Computed values

Formula & Theory & Remark & Binding energy to the surface (negative if bound) [eV] & Formation energy (gas-phase references: HCl, SiH₄, H₂) [eV] \\
\hline
SiH₂Cl₂(ads) on NbSi₂(10-12) with Si termination & RPBE//rev-vdW-DF2 & the same calculation in rev-vdW-DF2 missed its lab check; some starts fell apart, so it may be short-lived & -0.02 & -1.45 \\